DFT results

gas-phase dissociative ionization e⁻ + RhCp(CO)(PF3) → Rh(CO)(PF3) + Cp⁺ + 2 e⁻ | r2SCAN-D4//ωB97X-D3(BJ) (remark: not checked against measurements) | 0 K thermochemical threshold energy 11.97 eV